Calculated properties

* amorphous Ta16.8Ti9.8Si4O69.5: r²SCAN with HSE06's shift (remark: a learned potential made the glass) calculated Tauc gap 4.463 eV, n(633 nm) 2.071
* tungsten-copper glass (77 at.% W and 23 at.% Cu): r²SCAN (remark: a learned potential made the glass; some cells are partly ordered) harmonic phonon specific heat at 500 K 0.157 J/g·K, harmonic phonon specific heat at 600 K 0.158 J/g·K
* amorphous Al17.1Y11.4Si9.5O61.9: r²SCAN+rVV10 (remark: a learned potential made the glass; this method failed its lab check; its conductivities tend to be low) κAF at 600 K 1.08 W/m·K
* amorphous Al11.2Bi6.2Ge4Te14.9O63.8: r²SCAN+rVV10 (remark: a learned potential made the glass) mass density 5.331 g/cm3, Young's modulus E 54.942 GPa, average number of nearest neighbors per cation 4.386, mean bond length ⟨d⟩ 1.965 Å, ΔE_form -1.810 eV atom⁻¹
* amorphous Si15.7Al11.9Sr7.3Y3.4O61.7: a learned potential mass density 3.168 g/cm3, atomic density (N) 70.866 atoms/nm³, coordination number averaged over all cations 4.857
* amorphous Al72Ti15Te13 oxide: r²SCAN+rVV10 (remark: a learned potential made the glass) ⟨Z*⟩ of Al 2.94 e, ⟨Z*⟩ of O -2.00 e, ⟨Z*⟩ of Te 4.11 e, ⟨Z*⟩ of Ti 4.21 e
* amorphous germanium-arsenic-selenium (35 at.% Ge, 28 at.% As and 37 at.% Se): r²SCAN+rVV10 (remark: a learned potential made the glass) mass density 4.76 g/cm3
* amorphous Sb29Ge10Se61: r²SCAN+rVV10 (remark: a learned potential made the glass) harmonic phonon specific heat at 500 K 0.271 J/g·K, harmonic phonon specific heat at 600 K 0.272 J/g·K
* amorphous Hf₀.₇₅Si₀.₂₅O₀.₈N₀.₈: r²SCAN+rVV10 (remark: a learned potential made the glass) mass density 8.41 g/cm3
* amorphous Al14.3Hf10.7Si10.7O64.3: r²SCAN+rVV10 (remark: a learned potential made the glass) dielectric constant (electronic part) 3.08, static relative permittivity 9.44
* amorphous Hf27Si3.3Zr3O66.7: r²SCAN+rVV10 (remark: a learned potential made the glass; this method failed its lab check; its conductivities tend to be low) κAF at 600 K 0.974 W/m·K
* amorphous Ti13.1Nb11Ta6.4O69.6: r²SCAN+rVV10 (remark: a learned potential made the glass) harmonic phonon specific heat at 100 K 0.184 J/g·K, harmonic phonon specific heat at 150 K 0.284 J/g·K, harmonic phonon specific heat at 200 K 0.363 J/g·K, harmonic phonon specific heat at 250 K 0.423 J/g·K, harmonic phonon specific heat at room temperature 0.467 J/g·K, harmonic phonon specific heat at 400 K 0.525 J/g·K